r2SCAN+rVV10 run on CaY3Te3I2 [P3m1, trigonal] finished: density = 5.39 g/cm³, energy above competing phases = 48 meV/atom, cohesive energy = 4.47 eV/atom, states at Fermi level = 0.48 per eV per atom
r2SCAN+rVV10 run on Tl2In10Sn3Te19 [C2, monoclinic] finished: lattice thermal conductivity in its best direction at 300 K by the Boltzmann equation in r2SCAN = 0.32 W/(m K)